Computed values

Task: estimate the r²SCAN+D3(BJ) result for a sheet of ZnSnO3 (R3m) (2 layers).
Answer: mean distance to the nearest neighbour 2.017 Å, height between the outermost atoms 11.13 Å and mean spacing of the layers 6.813 Å

Q: What does r2SCAN give for the (110) surface of La5PtZn4 (P4/mmm) (5.2 Å film)?
A: The mean distance to the nearest neighbour is 2.973 Å, the distance between the film's outermost nuclei is 3.184 Å and the shortest distance between two atoms is 2.846 Å.

Q: What does HSE06 give for a (110) slab of AlAgO2 (No. 122) (slab thickness = 10.5 Å)?
A: The mean distance to the nearest neighbour is 1.861 Å, the distance between the film's outermost nuclei is 9.647 Å and the shortest distance between two atoms is 1.672 Å.

Task: estimate the r2SCAN result for a (11-20) slab of Pt2HfO6 (No. 162) (slab thickness = 10.4 Å).
Answer: mean distance to the nearest neighbour 1.980 Å, distance between the film's outermost nuclei 9.610 Å and shortest distance between two atoms 1.937 Å